Computed values

I4/m Nb5Se4(100) on I-42d CuGaS2(103)
functional: r2SCAN+rVV10
remark: this method failed a lab check: work of separation
work of separation: 0.721 J/m²

Fm-3m Pt(100) on F-43m TaRuSb(100)
functional: r2SCAN+rVV10
remark: this method failed a lab check: work of separation
work of separation: 4.43 J/m²